{"formula": "Sr₃Mg₄Au₄", "sg": "No. 71", "case": "Pt_{Au} (9-fold site), 1 in 12", "xc": "LDA", "electronic DOS in a window of about ±0.4 eV centered on the Fermi energy [states/eV per atom]": 0.467}
{"formula": "HfZr₂(11-20) surface", "sg": "No. 191", "case": "9.9 Å film", "xc": "BLYP", "electron work function [eV]": 3.8}
{"formula": "LaZnC", "sg": "No. 12", "case": "Cu_{Zn}, 1 in 8", "xc": "HSE06", "electronic DOS in a window of about ±0.4 eV centered on the Fermi energy [states/eV per atom]": 0.574}
{"formula": "zinc-blende GaAs", "case": "Mo_{Ga}, 1 in 16", "xc": "MS1", "net spin magnetic moment per cell [μB]": 1, "max. atomic spin moment m_s [μB]": 0.776}
{"formula": "Sc₅In₄Ga", "sg": "No. 123", "xc": "SevenNet-0 (machine-learned potential)", "lowest zone-center optical phonon frequency (negative if imaginary) [cm-1]": 32.89}
{"formula": "La2Ag4AlCdIn2", "sg": "P4mm", "xc": "optB86b-vdW", "remark": "doubtful: it includes the strain energy of another functional's geometry", "E_mix (ref. LaAg₂AlIn and LaAg₂CdIn, both P4/mmm) [meV atom⁻¹]": 1.766}
{"formula": "CoSn4", "sg": "I41/acd", "xc": "HSE06", "electronic DOS in a window of about ±0.4 eV centered on the Fermi energy [states/eV per atom]": 0.350}
{"formula": "Nb2SnTe6", "sg": "C2/m", "xc": "rVV10", "bulk modulus [GPa]": 34}
{"formula": "NiTe(11-20) surface", "sg": "No. 160", "case": "5.2 Å film", "xc": "optB88-vdW", "electronic DOS in a window of about ±0.2 eV centered on the Fermi energy [states/eV per atom]": 0.779}
{"formula": "As₄Se₃", "sg": "No. 166", "xc": "r2SCAN+D3(BJ)", "lattice constant a [Å]": 3.744, "cell parameter along the c axis [Å]": 39.61}
{"formula": "Ta3Mo2", "sg": "I4/mmm", "case": "neutral Mo vacancy, 25-atom cell, Mo-rich", "xc": "HSE06", "remark": "doubtful: it includes the strain energy of another functional's geometry", "E_f [eV]": 3.4}
{"formula": "ScGeSb₃Te₇", "sg": "No. 156", "xc": "LDA", "calculated widest DOS gap near the Fermi level E_F [eV]": 0.373, "calculated highest occupied to lowest unoccupied eigenvalue gap [eV]": 0.373}
{"formula": "Cu₂GeS₂Se(010) surface", "sg": "No. 44", "case": "11.2 Å film", "xc": "HSE06", "EA [eV]": 4.4}
{"formula": "ZnInGeAs₃", "sg": "No. 8", "case": "Cu_{Zn}, 1 in 6", "xc": "r2SCAN+SOC", "electronic DOS in a window of about ±0.4 eV centered on the Fermi energy [states/eV per atom]": 0.141}
{"formula": "Ag4Au5Cu", "sg": "P2/m", "xc": "HSE06", "electronic DOS in a window of about ±0.4 eV centered on the Fermi energy [states/eV per atom]": 0.211}
{"formula": "Ti₃C(010) surface", "sg": "No. 71", "case": "12.5 Å film", "xc": "r2SCAN", "surface energy γ [J m-2]": 1.9}
{"formula": "SrTcO₃", "sg": "No. 74", "case": "neutral v_{Sr}, 30-atom cell", "xc": "SCAN", "electronic DOS in a window of about ±0.4 eV centered on the Fermi energy [states/eV per atom]": 0.604}
{"formula": "PtCu₄Ga(10-10) surface", "sg": "No. 164", "case": "3.6 Å film", "xc": "AM05", "electron work function [eV]": 4.4}
{"formula": "A15 Ti₃Au", "case": "Ni_{Ti}, 1 in 24", "xc": "r2SCAN+rVV10", "electronic DOS in a window of about ±0.4 eV centered on the Fermi energy [states/eV per atom]": 0.962}
{"formula": "In₂Ga₃AsSb₄", "sg": "No. 44", "xc": "HSE06", "remark": "doubtful: it includes the strain energy of another functional's geometry", "heat of formation [eV/atom]": -0.2}
{"formula": "PdAu2Sn2Sb2", "sg": "C2/m", "case": "(110) surface, 3.9 Å film", "xc": "AM05", "electron work function [eV]": 4.2}
{"formula": "Sc₅Ru₄In(101) surface", "sg": "No. 123", "case": "9.4 Å film", "xc": "PBEsol", "remark": "doubtful", "electronic DOS in a window of about ±0.2 eV centered on the Fermi energy [states/eV per atom]": 0.880}
{"formula": "TiNb₄(100) surface", "sg": "No. 12", "case": "6.7 Å film", "xc": "WC", "electronic DOS in a window of about ±0.2 eV centered on the Fermi energy [states/eV per atom]": 1.297}
{"formula": "Zr₂Sn₃Se₁₀", "sg": "No. 12", "case": "sheet, 2 layers", "xc": "rVV10", "cleaving energy [J m-2]": 0.4}
{"formula": "Pb₃SnTe₄", "sg": "No. 65", "case": "neutral v_{Pb} (site 2 of 2), 32-atom cell, from the pure elements", "xc": "HSE06", "remark": "doubtful: it includes the strain energy of another functional's geometry", "E_f [eV]": 1.8}
{"formula": "3R-AgInO₂", "case": "Fe_{In}, 25% Fe", "xc": "MS1", "net spin magnetic moment per cell [μB]": 3, "max. atomic spin moment m_s [μB]": 2.911}
{"formula": "Hg₂ZnS₃(100) surface", "sg": "No. 36", "case": "12.1 Å film", "xc": "r2SCAN", "EA [eV]": 4.6}
{"formula": "Sr2Sn", "sg": "Pnma", "case": "(001) surface, 20.0 Å film", "xc": "PBEsol", "valence band maximum below the vacuum level [eV]": 2.5}
{"formula": "GaAlO₃", "sg": "No. 11", "xc": "MACE-MPA-0+D3(BJ) (machine-learned potential)", "average volume per atom [Å3/atom]": 11}
{"formula": "MgHg₂SeTe₂", "sg": "No. 8", "xc": "PBEsol", "remark": "without LO-TO splitting", "top zone-centre optical mode [cm-1]": 277}
{"formula": "LaYCu₄O₈", "sg": "No. 82", "xc": "BLYP", "remark": "doubtful: it includes the strain energy of another functional's geometry", "heat of formation [eV/atom]": -1.7}
{"formula": "La6In2C", "sg": "Fm-3m", "case": "Zn substituting for In, 1 in 8", "xc": "r2SCAN", "substitution energy [eV]": 1.5}